First-principles data

| Formula | Space group | Case | Functional | Remark | Result |
|---|---|---|---|---|---|
| C_S–V_S complex with the vacancy across the layer in free-standing monolayer 2H-MoS₂ | - | - | rev-vdW-DF2 | not checked against measurements | binding energy (positive if they attract) (between neutral defects) 1.13 eV |
| dissociative attachment of a free electron to SrF₂ (gas phase, products SrF⁻ and F) | - | - | PBE0-D3(BJ)//ωB97X-D3(BJ) | not checked against measurements | thermochemical threshold energy at 0 K 4.84 eV |
| reaction Ir(C2H4)2Cp(g) + 5/2 CH3CH2OH(g) → Ir(s) + 5/2 CH3CHO(g) + 9/2 C2H4(g) | - | - | r2SCAN+rVV10//rev-vdW-DF2 | this method missed its lab check, putting depositions too far uphill | electronic reaction energy 2.41 eV; reaction free energy with each gas at 1 bar (200 °C) -0.83 eV; reaction free energy with each gas at 1 bar (300 °C) -1.42 eV; reaction free energy with each gas at 1 bar (400 °C) -2.00 eV |
| the gas-phase dissociation APTES⁺ → Si(OEt)3⁺ + NH2CH2CH2CH2 | - | parent molecule: (3-aminopropyl)triethoxysilane | ωB97M-V//ωB97X-D3(BJ) | not checked against measurements | dissociation energy at 0 K 1.96 eV |
| non-crystalline SiCN hydrogenated to 39 at.% H (cell formula Si₃₆N₂₂C₂₈H₅₄) | - | one He atom, lowest-energy interstitial site of one cell, centre 3.08 Å from the nearest pristine host atom, shortest contact with the host He···H 3.09 Å | rev-vdW-DF2 on r2SCAN+rVV10 geometries | not checked against measurements; the glass is a bond-switching model | solution energy (from the free gas, negative if bound) -0.05 eV |
| Al/Ir-terminated IrAl(110) with adsorbed C₂H₂ | - | - | r2SCAN+rVV10//rev-vdW-DF2 | the same calculation in rev-vdW-DF2 missed its lab check on binding energies | harmonic free energy of adsorption at 10 Pa (200 °C) -1.82 eV; harmonic free energy of adsorption at 10 Pa (300 °C) -1.56 eV; harmonic free energy of adsorption at 10 Pa (400 °C) -1.30 eV |
| gas-phase reaction Ti(OMe)3(OiPr) → Ti(OH)(OMe)3 + propene | - | - | ωB97M-V//PBE0-D3(BJ) in PySCF | not checked against measurements | reaction enthalpy at 298 K 70.8 kJ/mol |
| thermal ALD of WSi2 on Si-terminated tetragonal WSi2(112) from W(C6H6)2, then SiH3Cl | - | doses: 10 Pa for 2 s then 100 Pa for 10 s, with 5 s purges | a mean-field microkinetic model on RPBE//rev-vdW-DF2 (worse than guessing on published processes) | this model missed its lab check; the model has no sink for the precursor's carbon, so any that stays limits growth; some by-products' volatility is assumed; saturation is unsure, as dense layers rebuild the surface; no growth of WSi2; that may be false, as this functional puts deposition too far uphill | net Si growth per cycle (100 °C) 0.00 atoms/nm²; net W growth per cycle (100 °C) 0.00 atoms/nm²; net Si growth per cycle (200 °C) 0.00 atoms/nm²; net W growth per cycle (200 °C) 0.00 atoms/nm² |
| a-In–Ga–Zn–O with cation ratio In:Ga:Zn = 2:1:1 | - | O atom (bonded to 2 In and 2 Zn; 3.24 Å from the defect) at interstitial H (charge -1; as H on metal; nearest metals Ga at 1.8 Å, In at 2.0 Å, Zn at 2.5 Å, In at 3.1 Å and Ga at 3.2 Å) | r²SCAN | such values missed their lab check; a learned potential made the glass; usually not the lowest form at this charge; the sign means little, as η is near 1 | quadrupole coupling C_Q of ¹⁷O 1.81 MHz; field-gradient asymmetry η 0.98 |
| elementary step CH₃C(O)O* + O* → CH₂C(O)O* + OH* on Mo(110) | - | - | harmonic transition-state theory on optB88-vdW//rev-vdW-DF2 | the same calculation in rev-vdW-DF2 missed its lab check on barriers | log10 of the forward rate constant in s⁻¹ (200 °C, per site at unit coverages) -1.3; log10 of the forward rate constant in s⁻¹ (300 °C, per site at unit coverages) 1.1; log10 of the forward rate constant in s⁻¹ (400 °C, per site at unit coverages) 2.8; log10 of the backward rate constant in s⁻¹ (300 °C, per site at unit coverages) 9.2 |
| TiNiGe | Pnma, no. 62 | r2SCAN cell and atomic positions, with c > a > b | HSE06 + Boltzmann transport with a constant mean free path | not checked against measurements; its Fermi surface is small, so slight doping could change this greatly | transverse orbital magnetoresistance Δρ/ρ (averaged over three axes, with field times mean free path at 100 T nm) 4.6 %; transverse orbital magnetoresistance Δρ/ρ (averaged over three axes, with field times mean free path at 1000 T nm) 170 %; longitudinal orbital magnetoresistance Δρ/ρ (averaged over three axes, with field times mean free path at 100 T nm) 0.88 %; longitudinal orbital magnetoresistance Δρ/ρ (averaged over three axes, with field times mean free path at 1000 T nm) 15 % |
| an interstitial N2 molecule in amorphous In-Ga oxide (In:Ga = 2:1) | - | at a site beside a void where it rests at charge 0 as an N2 molecule, with N bonded to Ga at 2.32 Å, and N bonded to In at 2.41 Å, Fermi level at the conduction band minimum, against N2 gas | r²SCAN | a learned potential made the glass; not checked against measurements; without dispersion; one site in one model | formation energy (charge 0) 2.13 eV |
| clean ruthenium (0001) surface | - | MoCl5 adsorbed on a full inhibitor layer of 3-hexyne (bound by hexyne → C6H9* + ½ H2; 3.2 per nm²), 1.57 nm² slab cell, gas phase at 10 Pa | transition-state theory on rev-vdW-DF2//r2SCAN+rVV10 | not checked against measurements; each molecule is taken to wait as the bound ion; the adsorbed precursor is ionized, so this holds only at about one per cell; with estimated vibrations | log10 of the equilibrium fractional coverage by the intact molecule, ignoring reactions (400 °C) -4.2 |
| amorphous In-Ga oxide (In:Ga = 1:2) | - | Ga atom (bonded to 5 O; 3.46 Å from the defect) at an O vacancy holding one H (charge +1; as H on metal; the missing O was bonded to 1 In and 3 Ga; nearest metals Ga at 2.1 Å, Ga at 2.1 Å, In at 2.2 Å, Ga at 2.4 Å and Ga at 3.2 Å) | r²SCAN | such values missed their lab check; a learned potential made the glass | quadrupole coupling C_Q of ⁷¹Ga -19.8 MHz; field-gradient asymmetry η 0.75 |
| reaction of adsorbed AlH(CH₃)₂ with adsorbed TiF₄ to give adsorbed AlH(CH₃)₂F and adsorbed TiF₃ on Al-terminated γ-TiAl(110) | - | - | harmonic transition-state theory on RPBE//rev-vdW-DF2 | - | log10 of the forward rate constant in s⁻¹ (200 °C, per site at unit coverages) 6.5; log10 of the forward rate constant in s⁻¹ (300 °C, per site at unit coverages) 7.7; log10 of the forward rate constant in s⁻¹ (400 °C, per site at unit coverages) 8.6 |
| W | Im3̄m, no. 229 | W-site Co at the energy barrier top for 1/2[111̄] shear on (112) | PBEsol on r2SCAN geometries | not checked against measurements; the reference site may not be converged; this method finds another magnetic state | segregation energy (on the site nearest the fault plane, negative if bound) -1.014 eV |